Calculated properties

## cubic CaMg3 (#225), zinc substituting for magnesium (next to 8 Mg), 1 in 24
r²SCAN results
substitution energy: 0.3 eV

## rhombohedral YScO3 (#155), nitrogen substituting for oxygen (site 1 of 2), 1 in 18
r²SCAN results
substitution energy: 5.4 eV

## 15R-SiC, phosphorus substituting for carbon (site 1 of 5), 1 in 20
PBE+D4 results
remark: doubtful: it includes the strain energy of another functional's geometry
substitution energy: 2.6 eV

## monoclinic GeSi7 (#11), antimony substituting for silicon (site 4 of 7), 1 in 28
LDA results
remark: doubtful: it includes the strain energy of another functional's geometry
substitution energy: 0.9 eV

## trigonal H2CdO2 (#164), aluminum substituting for cadmium, under +1% of biaxial strain in the (0001) plane (on the ordered crystal's own axes), 1 in 6
PBE results
remark: doubtful: it includes the strain energy of another functional's geometry
substitution energy: -2.8 eV

## TaMoS2Te2 (P-6m2), Nb substituting for Ta, 1 in 4
PBE+D3(BJ) results
substitution energy: -0.4 eV

## orthorhombic AuBr (#70), tellurium substituting for bromine, under +2% of biaxial strain in the (110) plane, 1 in 16
r²SCAN results
remark: doubtful: it includes the strain energy of another functional's geometry
substitution energy: 0.9 eV

## lautite (CuAsS), germanium substituting for arsenic, 1 in 8
PET-MAD-S 1.6 (machine-learned potential) results
substitution energy: -0.2 eV

## trigonal WNbS2Se2 (#156), antimony substituting for sulfur (next to 3 W), 1 in 8
PBE+D3(BJ) results
substitution energy: 2.4 eV

## In3AlP4 (P-42m), Cd substituting for Al, under -2.4% of biaxial strain in the (001) plane, 1 in 4
MACE-MPA-0 (machine-learned potential) results
substitution energy: 1.2 eV

## rhombohedral Li2TaNbO6 (#146), zirconium substituting for niobium, 1 in 4
PBEsol results
remark: doubtful: it includes the strain energy of another functional's geometry
substitution energy: 0.8 eV

## ZnGeCS (I212121), Sb substituting for S, 1 in 8
PBEsol results
substitution energy: 2.7 eV

## hexagonal Mg17La2 (#194), indium substituting for magnesium (12-fold site), 1 in 34
PET-OMAD-S (machine-learned potential) results
substitution energy: -0.7 eV

## orthorhombic NbWMo2S8 (#25), iodine substituting for sulfur (site 4 of 4), 1 in 16
PBE+D3(BJ) results
substitution energy: 0.7 eV

## monoclinic Ta4As3P (#5), antimony substituting for arsenic (site 2 of 2), 1 in 12
PET-OMAD-S (machine-learned potential) results
substitution energy: 1.6 eV

## trigonal WNbSe2Te2 (#156), bismuth substituting for niobium, 1 in 4
PBE+D3(BJ) results
substitution energy: 3.3 eV

## PbSiC2 (P-4m2), Ge substituting for Si, 1 in 8
PBE results
substitution energy: 1.1 eV

## Na3As-type Na3Sb, magnesium substituting for sodium (11-fold site), 1 in 18
PBE results
remark: doubtful: it includes the strain energy of another functional's geometry
substitution energy: 1.0 eV

## trigonal VZrTiN3 (#156), carbon substituting for nitrogen (next to 3 Ti and 3 V), 1 in 12
PET-OMAD-S (machine-learned potential) results
substitution energy: 1.3 eV

## Ta2Si (I4/mcm), Ge substituting for Si, 1 in 8
LDA results
substitution energy: 0.7 eV

## triclinic Ge2Si3 (#2), antimony substituting for silicon (next to 3 Ge and 1 Si), 1 in 18
PET-MAD-S 1.6 (machine-learned potential) results
substitution energy: 0.7 eV

## orthorhombic PtNiSi2 (#26), palladium substituting for nickel, 1 in 8
AM05 results
remark: doubtful: it includes the strain energy of another functional's geometry
substitution energy: 0.1 eV

## monoclinic Ga4Al2As5Sb (#6), bismuth substituting for antimony, 1 in 4
PET-MAD-S 1.6 (machine-learned potential) results
substitution energy: 0.7 eV

## monoclinic In6Ga2PAs7 (#6), germanium substituting for arsenic (site 2 of 7), 1 in 14
r²SCAN results
substitution energy: 1.5 eV

## monoclinic Hf5ZrN6 (#10), oxygen substituting for nitrogen (site 2 of 4), 1 in 12
RPBE results
remark: doubtful: it includes the strain energy of another functional's geometry
substitution energy: -0.7 eV

## AgAl3 (Cmmm), Ga substituting for Al (next to 4 Ag and 8 Al), 1 in 24
PBEsol results
substitution energy: 0.1 eV

## trigonal MgZnSe2 (#156), bromine substituting for selenium (next to 1 Mg and 3 Zn), under -0.8% of biaxial strain in the (0001) plane, 1 in 18
PBE results
remark: doubtful: it includes the strain energy of another functional's geometry
substitution energy: 1.6 eV

## rhombohedral In2Ga2P3As (#160), silicon substituting for phosphorus (next to 3 Ga and 1 In), 1 in 12
LDA results
remark: doubtful: it includes the strain energy of another functional's geometry
substitution energy: 1.4 eV

## Si5Ge3 (P-43m), N substituting for Si (next to 3 Ge and 1 Si), 1 in 20
PET-OMAD-S (machine-learned potential) results
substitution energy: 1.3 eV

## In3AsSb2 (P3m1), Pb substituting for In (next to 1 As and 3 Sb), 1 in 12
PBEsol results
substitution energy: 0.9 eV

## trigonal Hf2ZrC3 (#164), titanium substituting for zirconium, 1 in 4
PBE results
substitution energy: 0.5 eV

## cubic Ti6Ir7Al16 (#225), germanium substituting for aluminum (9-fold site), 1 in 16
PET-MAD-S 1.6 (machine-learned potential) results
substitution energy: 0.3 eV